Calculated properties

We ran DFT-r2SCAN on tetragonal Ti2W2Mn (I4/mmm, tetragonal) and found that its mean spins with what they induce (Mn) is 1.79 μB.
We ran DFT-r2SCAN on orthorhombic Ti2Ir (Cmcm, orthorhombic) and found that its mean Bader basin volume (Ti) is 11.3 Å³ and its mean Bader basin volume (Ir) is 23.1 Å³.
We ran DFT-r2SCAN on MgRuSb (P4/nmm) and found that its mean Bader charge (Mg) is 1.58 e, its mean Bader charge (Ru) is -1.01 e and its mean Bader charge (Sb) is -0.57 e.
When monoclinic Cs3HClF (P21/m, monoclinic) is calculated with DFT-r2SCAN, the r2SCAN gap without the coupling is 3.69 eV.
We ran DFT-r2SCAN on trigonal Ag3Ga6Al (P-3m1, trigonal) and found that its shear modulus is 24.0 GPa, its Young's modulus is 65.2 GPa, its Poisson ratio is 0.36, its density is 7.46 g/cm³, its hydrostatic bulk modulus is 76.4 GPa and its universal anisotropy index is 1.1.
When orthorhombic ScCoCu (Imma, orthorhombic) is calculated with DFT-r2SCAN, the interband ε2 (0.5 eV) is 74, the interband ε2 (0.75 eV) is 48, the interband ε2 (1 eV) is 39, the interband ε2 (1.25 eV) is 31, the interband ε2 (1.5 eV) is 30 and the interband ε2 (2 eV) is 22.
When monoclinic Rb2CaPaSe4 (P2/m, monoclinic) is calculated with r²SCAN+rVV10, the band centre from the valence band top (filled shells, Se 4p) is -2.77 eV.
We ran DFT-r2SCAN on Ca3Ga2Si3 (Cmcm) and found that its mean interband ε2 from 800 to 2500 nm is 18.